Crystal	System	Method	Remark	Result
Zn-doped InAlP<sub>2</sub> (P-4m2, 6.25% of In sites substituted, 6.8×10²⁰ cm⁻³)	ordered alloy, periodic array of neutral dopants, at the undoped r2SCAN lattice, no spin-orbit coupling	TASK on r2SCAN geometries	not checked against measurements	penetration of the Fermi level into the valence band of the impurity-free host with as many holes in a uniform negative background 0.218 eV
In-site-doped InSb (F-43m) with 4.5×10²⁰ Cd atoms per cm³ (3.12% of that sublattice)	periodic array of neutral dopants, at the undoped r2SCAN+rVV10 lattice, no spin-orbit coupling	TASK on r2SCAN geometries	not checked against measurements	penetration of the Fermi level into the valence band of the impurity-free host with as many holes in a uniform negative background 0.210 eV
Al-site-doped AlAs (F-43m) with 6.8×10²⁰ Be atoms per cm³ (3.12% of that sublattice)	periodic array of neutral dopants, at the undoped r2SCAN lattice, no spin-orbit coupling	HSE06 on r2SCAN geometries	not checked against measurements	depth of the Fermi level below the VBM 0.152 eV; E<sub>CBM</sub> − E<sub>F</sub> 2.200 eV
crystalline BP (F-43m) containing 6.25 Ge_P impurities per hundred P sites (2.7×10²¹ cm⁻³)	periodic array of neutral dopants, at the undoped r2SCAN lattice, no spin-orbit coupling	HSE06 on r2SCAN geometries	not checked against measurements; the Fermi level is uncertain	depth of the Fermi level below the VBM 0.503 eV; E<sub>CBM</sub> − E<sub>F</sub> 2.201 eV
crystalline AlSb (F-43m) containing 6.25 Mg_Al impurities per hundred Al sites (1.1×10²¹ cm⁻³)	periodic array of neutral dopants, at the undoped r2SCAN+rVV10 lattice, no spin-orbit coupling	DFT (r2SCAN)	not checked against measurements	depth of the Fermi level below the VBM 0.239 eV; E<sub>CBM</sub> − E<sub>F</sub> 1.694 eV
Fd-3m Si_(1−x)Be_x with x = 1.56% (7.7×10²⁰ substitutional Be atoms per cm³)	periodic array of neutral dopants, at the undoped r2SCAN lattice, no spin-orbit coupling	DFT (r2SCAN)	not checked against measurements	penetration of the Fermi level into the valence band of the impurity-free host with as many holes in a uniform negative background 0.394 eV
CdTe (F-43m) with Na on 6.25% of the Cd sites (9.0×10²⁰ cm⁻³)	periodic array of neutral dopants, at the undoped r2SCAN+rVV10 lattice, no spin-orbit coupling	HSE06 on r2SCAN geometries	not checked against measurements	penetration of the Fermi level into the valence band of the impurity-free host with as many holes in a uniform negative background 0.209 eV
Be-doped 3C-SiC (F-43m) with 6.25% of the Si sites substituted (3.0×10²¹ cm⁻³)	periodic array of neutral dopants, at the undoped r2SCAN lattice, site symmetry -43m, no spin-orbit coupling	LAK on r2SCAN geometries	not checked against measurements; another form is close in energy, and other methods may prefer it	E<sub>VBM</sub> − E<sub>F</sub> (pristine host, rigid bands, equal hole concentration) 0.439 eV; Fermi-level DOS of the undoped crystal in the rigid-band approximation (RBA) at the same hole density p 2e+22 per eV per cm³
Cd-doped GaAlAs<sub>2</sub> (P-4m2, 3.12% of Ga sites substituted, 3.4×10²⁰ cm⁻³)	ordered alloy, periodic array of neutral dopants, at the undoped r2SCAN lattice, no spin-orbit coupling	LAK on r2SCAN geometries	not checked against measurements	depth of the Fermi level below the VBM 0.109 eV; E<sub>CBM</sub> − E<sub>F</sub> 1.867 eV
InAlP2 (P-4m2) with Mg on 12.5% of the In sites (1.4×10²¹ cm⁻³)	ordered alloy, periodic array of neutral dopants, at the undoped r2SCAN lattice, no spin-orbit coupling	DFT (r2SCAN)	not checked against measurements	penetration of the Fermi level into the valence band of the impurity-free host with as many holes in a uniform negative background 0.294 eV
cubic BN (F-43m) containing 2.7×10²¹ cm⁻³ substitutional Be on B sites (3.12% site fraction)	periodic array of neutral dopants, at the undoped r2SCAN lattice, no spin-orbit coupling	DFT (r2SCAN)	not checked against measurements	penetration of the Fermi level into the valence band of the impurity-free host with as many holes in a uniform negative background 0.319 eV
As-site-doped InAs (F-43m) with 5.6×10²⁰ Sn atoms per cm³ (3.12% of that sublattice)	periodic array of neutral dopants, at the undoped r2SCAN+rVV10 lattice, no spin-orbit coupling	DFT (r2SCAN)	not checked against measurements	E<sub>VBM</sub> − E<sub>F</sub> (pristine host, rigid bands, equal hole concentration) 0.182 eV; Fermi-level DOS of the undoped crystal in the rigid-band approximation (RBA) at the same hole density p 4.7e+21 per eV per cm³